DFT results

crystal	system	method	remark	result
CH/Ru(10-15)	-	rev-vdW-DF2	-	Bader charge on the adsorbate (net) -0.59 e; ΔΦ (after minus before adsorption) at one adsorbate per 1.35 nm² -0.05 eV; harmonic ν_max of the adsorbate 2899 cm⁻¹
atomic Br coadsorbed with 6.2 preadsorbed I atoms per nm² on Mo(110)	slab cell with a surface area of 1.12 nm²	rev-vdW-DF2	-	Bader charge on the adsorbate (net) -0.50 e; adsorbate-induced work function change -0.01 eV; harmonic ν_max of the adsorbate 160 cm⁻¹
cyclo[C(CH3)CH2CH2CHCH] adsorbed on Rh(211)	-	rev-vdW-DF2	-	Bader charge on the adsorbate (net) -0.04 e; ΔΦ (after minus before adsorption) at one adsorbate per 1.07 nm² -0.86 eV; harmonic ν_max of the adsorbate 3075 cm⁻¹
Ir(CH2CHCH2)(CO)/Ir(111)	-	rev-vdW-DF2	-	Bader charge on the adsorbate (net) 0.06 e; ΔΦ (after minus before adsorption) at one adsorbate per 1.03 nm² -0.84 eV; harmonic ν_max of the adsorbate 3116 cm⁻¹
amorphous SiO2 with 2.1 OSiMe3 and 2.1 OH per nm², with adsorbed HF	non-dissociative adsorption, θ = 0.69 nm⁻²	r2SCAN+rVV10	distant slab atoms move, so it may depend on the cell's size; one small patch, and a learned potential made the glass; the surface is metastable, as it has a lower form	Bader charge on the adsorbate (net, positive for electron loss) -0.03 e; vacuum level shift upon adsorption 0.01 eV